PBEsol predicts that ordered Ba0.75Sr0.25Si2 [Cmmm] has a lattice constant a of 8.321 Å, a cell parameter along the b axis of 9.830 Å, a unit-cell parameter c of 7.018 Å, a density of 4.190 g/cm^3 and a nearest-neighbor distance averaged over all atoms of 2.702 Å. PBE+D3 gives Ga2AlP2Sb [I-4m2] (on the lattice of Ga2AlAs2Sb) (remark: doubtful: the gap is so narrow that the bands may be crossed or inverted) a calculated bandgap energy of 0.13 eV. PBEsol gives PbCaTi2O6 [Cmcm] a volume per atom of 11.6 Å^3/atom. PBE gives a two-dimensional (2D) nanosheet of BiSbS3 (remark: doubtful) an electron affinity (EA) of 5.28 eV.